{"compound": "PtGaGe", "space_group": "Pnma", "method": "DFT-r2SCAN", "total magnetic moment per atom [μB/atom]": 0.00}
{"compound": "Na4SnO3", "space_group": "Cc", "method": "r2SCAN+rVV10", "theoretical energy band gap [eV]": 2.07}